| Compound | Symmetry | System | Method | Remark | Result |
|---|---|---|---|---|---|
| Ti4AlN3 | P63/mmc | - | DFT-HSE06 | - | formation energy -1.59 eV/atom |
| Fe$_4$PdPt | F$\bar{4}$3m | ↑↑↓↓ | WC | - | density of states within about 0.2 eV of the Fermi level 1.108 states/eV per atom; largest spin moment on one atom 2.132 μB; energy relative to the parallel start 194.5 meV per Fe atom |
| NaScPb2O6 | R3 | - | DFT-PBEsol | doubtful | hole mass (harmonic mean over directions) 3.248 m_e |
| MnNi12Ag3 | P4/mmm | - | HSE12s | doubtful: the cells may be in different spin or electronic states, so their differences needn't come from the stated change | net magnetic moment 0.92 μB/atom |
| FeBi2 | I4/mcm | spins parallel | DFT-PBEsol | - | volume 22.2 Å³/atom |
| C$_9$F$_5$N | P$\bar{1}$ | - | DFT-r2SCAN | doubtful: it includes the strain energy of another functional's geometry | formation energy -0.34 eV/atom |
| Ca$_5$SeTe$_4$ | C2/m | - | OFR2 | doubtful: it includes the strain energy of another functional's geometry | formation energy -1.83 eV/atom |
| B$_4$Nb$_3$Ti | Pmm2 | - | DFT-HSE06 | - | formation energy -0.95 eV/atom |